Calculated properties

orthorhombic AsSc3Se2 (Immm)
functional: r2SCAN
root-mean-square displacement of Sc along one axis at 0 K: 0.049 angstrom
root-mean-square displacement of As along one axis at 0 K: 0.039 angstrom
root-mean-square displacement of Se along one axis at 0 K: 0.040 angstrom

orthorhombic Ba2Br2O (Ibam)
functional: r2SCAN+rVV10
root-mean-square displacement of Ba along one axis at 0 K: 0.042 angstrom
root-mean-square displacement of O along one axis at 0 K: 0.063 angstrom
root-mean-square displacement of Br along one axis at 0 K: 0.054 angstrom

trigonal Au3CsSe2 (P-3m1)
functional: r2SCAN+rVV10
root-mean-square displacement of Cs along one axis at 0 K: 0.053 angstrom
root-mean-square displacement of Au along one axis at 0 K: 0.046 angstrom
root-mean-square displacement of Se along one axis at 0 K: 0.048 angstrom

RbBrO4 (Pnma)
functional: r2SCAN
root-mean-square displacement of Rb along one axis at 0 K: 0.058 angstrom
root-mean-square displacement of Br along one axis at 0 K: 0.050 angstrom
root-mean-square displacement of O along one axis at 0 K: 0.083 angstrom

BaZr(BO3)2 (R-3c)
functional: r2SCAN
root-mean-square displacement of Ba along one axis at 0 K: 0.040 angstrom
root-mean-square displacement of Zr along one axis at 0 K: 0.035 angstrom
root-mean-square displacement of B along one axis at 0 K: 0.054 angstrom
root-mean-square displacement of O along one axis at 0 K: 0.063 angstrom

monoclinic RhSb2 (P21/c)
functional: r2SCAN
root-mean-square displacement of Rh along one axis at 0 K: 0.033 angstrom
root-mean-square displacement of Sb along one axis at 0 K: 0.034 angstrom

tetragonal Cs2O2Pt (I4/mmm)
functional: r2SCAN+rVV10
root-mean-square displacement of Cs along one axis at 0 K: 0.047 angstrom
root-mean-square displacement of Pt along one axis at 0 K: 0.039 angstrom
root-mean-square displacement of O along one axis at 0 K: 0.075 angstrom

SrLu2O4 (Fd-3m)
functional: r2SCAN
root-mean-square displacement of Sr along one axis at 0 K: 0.038 angstrom
root-mean-square displacement of Lu along one axis at 0 K: 0.030 angstrom
root-mean-square displacement of O along one axis at 0 K: 0.055 angstrom

monoclinic AgInO8W2 (P2/c)
functional: r2SCAN
root-mean-square displacement of Ag along one axis at 0 K: 0.045 angstrom
root-mean-square displacement of In along one axis at 0 K: 0.034 angstrom
root-mean-square displacement of W along one axis at 0 K: 0.028 angstrom
root-mean-square displacement of O along one axis at 0 K: 0.056 angstrom

cubic Co7Ge6Hf4 (Im-3m)
functional: r2SCAN
root-mean-square displacement of Hf along one axis at 0 K: 0.031 angstrom
root-mean-square displacement of Co along one axis at 0 K: 0.039 angstrom
root-mean-square displacement of Ge along one axis at 0 K: 0.036 angstrom

orthorhombic AlFeO4Zn (Imma)
functional: r2SCAN+U
root-mean-square displacement of Zn along one axis at 0 K: 0.039 angstrom
root-mean-square displacement of Fe along one axis at 0 K: 0.038 angstrom
root-mean-square displacement of Al along one axis at 0 K: 0.043 angstrom
root-mean-square displacement of O along one axis at 0 K: 0.050 angstrom

CsSnSe2S (P-1)
functional: r2SCAN+rVV10
root-mean-square displacement of Cs along one axis at 0 K: 0.052 angstrom
root-mean-square displacement of Sn along one axis at 0 K: 0.041 angstrom
root-mean-square displacement of Se along one axis at 0 K: 0.050 angstrom
root-mean-square displacement of S along one axis at 0 K: 0.060 angstrom

cubic Au3NbTe4 (P-43m)
functional: r2SCAN+rVV10
root-mean-square displacement of Au along one axis at 0 K: 0.041 angstrom
root-mean-square displacement of Nb along one axis at 0 K: 0.036 angstrom
root-mean-square displacement of Te along one axis at 0 K: 0.039 angstrom

orthorhombic Si2V (Fddd)
functional: r2SCAN
root-mean-square displacement of V along one axis at 0 K: 0.035 angstrom
root-mean-square displacement of Si along one axis at 0 K: 0.046 angstrom

trigonal AgCaF6La (P3)
functional: r2SCAN
root-mean-square displacement of Ag along one axis at 0 K: 0.064 angstrom
root-mean-square displacement of Ca along one axis at 0 K: 0.049 angstrom
root-mean-square displacement of La along one axis at 0 K: 0.033 angstrom
root-mean-square displacement of F along one axis at 0 K: 0.063 angstrom

hexagonal Cu9Mg2Y (P63/mmc)
functional: r2SCAN
root-mean-square displacement of Y along one axis at 0 K: 0.042 angstrom
root-mean-square displacement of Mg along one axis at 0 K: 0.060 angstrom
root-mean-square displacement of Cu along one axis at 0 K: 0.044 angstrom